CaBa2SeO6 in Fm-3m
functional: HSEsol
calculated minimum vertical band gap: 4.599 eV

V2Pd3Au3 in Fmmm
functional: hybrid DFT (HSE06)
calculated E_gap: 0.00 eV

SnSeO5 in C2/c, under an applied pressure of 3 GPa
functional: DFT (r2SCAN)
remark: doubtful
directionally averaged hole effective mass (harmonic mean): 2.910 m₀

Ca2OS in I-42d
functional: B1WC
calculated minimum vertical band gap: 4.382 eV